Calculated properties

We ran r2SCAN on a sheet of GeTe and found that its electron affinity is 3.40 eV. We ran HSE06 on a sheet of CrFeBr6 (+1.6% biaxial strain in its plane) (remark: not the ground state) and found that its electron affinity is 5.17 eV. We ran PBEsol on a sheet of SnSe2 and found that its electron affinity is 5.24 eV. When a 2D sheet of indium(II) telluride (with the lattice vectors of InSe) is calculated with HSE06@PBE, the electron affinity is 3.38 eV. When a 2D sheet of tungsten(IV) sulfide (uniaxially strained by +1% along a shortest lattice vector) is calculated with rSCAN, the electron affinity is 4.11 eV. We ran HSE06 on a 2D sheet of lithium scandium chloride LiScCl4 and found that its electron affinity is 4.16 eV. When a 2D sheet of zinc monoxide is calculated with PBEsol+D3, the electron affinity is 3.46 eV. We ran rSCAN on a 2D sheet of AsTeCl and found that its electron affinity is 3.98 eV. We ran LDA on a 2D sheet of molybdenum(IV) sulfide (uniaxial ΔL/L0 = +1.6% along the in-plane direction orthogonal to a shortest lattice vector) and found that its electron affinity is 4.26 eV. We ran HSE06@PBE on a 2D sheet of thallium thiogallate (remark: doubtful) and found that its electron affinity is 4.07 eV. When a 2D sheet of HfSn3Se6S2 (under an in-plane biaxial strain of +0.75%) is calculated with r2SCAN, the electron affinity is 5.88 eV. We ran LDA on a 2D sheet of HfPtSe3Te (under an in-plane biaxial strain of +0.8%) (remark: doubtful) and found that its electron affinity is 4.70 eV. We ran HSE06 on a sheet of SnPtS4 (on the lattice of SnPtSe4) and found that its electron affinity is 4.67 eV. When a 2D sheet of Bi2Sb4Se6Te3 is calculated with HSE06@PBE, the electron affinity is 4.61 eV. When a 2D sheet of antimony(III) sulfide (uniaxially strained by +0.8% along a shortest lattice vector) is calculated with BLYP, the electron affinity is 4.96 eV. We ran BLYP+D3 on a 2D sheet of In6TeSe3S2 (remark: doubtful) and found that its electron affinity is 4.52 eV. When a 2D sheet of molybdenum(IV) selenide (with the lattice vectors of MoS2) is calculated with HSE06, the electron affinity is 3.64 eV. When a sheet of WMoTe4 is calculated with PBEsol, the electron affinity is 3.67 eV. When a 2D sheet of cadmium dibromide is calculated with HSE06, the electron affinity is 3.55 eV. When a 2D sheet of Sc2SeTe2 is calculated with PBE (remark: doubtful), the electron affinity is 4.68 eV. We ran PW91 on a 2D sheet of ordered In0.5Ga0.5S0.25Se0.75 (under an in-plane biaxial strain of +2.4%) (remark: doubtful) and found that its electron affinity is 4.82 eV. When a 2D sheet of germanium(II) sulfide (under an in-plane biaxial strain of +1.2%) is calculated with WC, the electron affinity is 3.43 eV. When a 2D sheet of MgZnAsCl is calculated with PBE (remark: doubtful), the electron affinity is 3.93 eV. When a 2D sheet of ordered Mg0.5Cd0.5Cl2 is calculated with PBE, the electron affinity is 3.83 eV.